Computed values

formula & case & theory & remark & bulk modulus (Voigt–Reuss–Hill average) [GPa] & polycrystalline shear modulus in the Hill approximation [GPa] \\
\hline
Eu-doped monoclinic Hf0.5Zr0.5O2 (P21/c) with Eu on 12.5% of cation sites and charge-compensating vacancies on 3.12% of O sites & fully relaxed, single Hf14Zr14Eu4O62 SQS & r2SCAN+rVV10 & not checked against measurements & 181 & 87 \\